Calculated properties

Within Boltzmann equation in r²SCAN+U, β-copper pyrovanadate (remark: without scattering by spins) is found to have a ratio of the best direction's lattice thermal conductivity to the worst's at 300 K by the Boltzmann equation in r2SCAN+U of 1.82, a lattice thermal conductivity in its worst direction at 300 K by the Boltzmann equation in r2SCAN+U of 1.28 W/(m K) and a mean lattice thermal conductivity in r2SCAN+U at 300 K of 1.83 W/(m K).

Within r2SCAN, SnHf3 in P6_3/mmc is found to have a root-mean-square Fermi velocity of 3.46 10⁵ m/s, a plasma frequency along a of 2.86 eV, a plasma frequency along b of 2.86 eV and a plasma frequency along c of 3.75 eV.

Within r2SCAN, the (131) Zn5Cu4La2 surface in Fmmm is found to have a work function of 3.48 eV.

ZnMnCr4S8 in F-43m was studied in r2SCAN, where its largest atomic moment equals 4.07 μB, its magnetisation equals 0.32 T and its lead of parallel spins over the best other order equals -3 meV per magnetic atom.

Within r²SCAN+rVV10, ordered Hg0.75Zn0.25Se in I-42m is found to have a density of 7.51 g/cm³, an energy above competing phases of 24 meV/atom, a cohesive energy of 2.21 eV/atom and a states at Fermi level of 0.00 per eV per atom.

PbMnO4B in Pnma was studied in HSE06, where its highest vibration at Γ, without the longitudinal shift, in HSE06 equals 1381 cm⁻¹, its strength of the strongest infrared line in HSE06 equals 1789 km/mol per formula unit, its strength per volume of all the infrared lines in HSE06 equals 73.29 km/mol per Å³, its share of the strongest infrared line in the strength of all, in HSE06 equals 27 % and its frequency of the strongest infrared line in HSE06 equals 1180 cm⁻¹.

Within r2SCAN, MnTaGe in P-62m is found to have an energy of formation of -0.34 eV per atom.

Ba2SrIr in Immm was studied in the Boltzmann equation for a metal (on r²SCAN's electron-phonon coupling, with PBEsol's spin-orbit correction), where its mean free path of electrons at 300 K in r2SCAN, with any correction for spin-orbit coupling equals 10.1 nm, its phonon-limited resistivity at 300 K in r2SCAN, with any correction for spin-orbit coupling equals 45.49 μΩ cm, its resistivity at 300 K of a square wire 8 nm wide in r2SCAN, with any correction for spin-orbit coupling equals 92.3 μΩ cm, its Drude lifetime of the electrons at 300 K in r2SCAN, with any correction for spin-orbit coupling equals 24.1 fs, its ratio of the highest to the lowest resistivity by direction equals 1.36 and its phonon-limited resistivity at 300 K along the best direction equals 40.22 μΩ cm.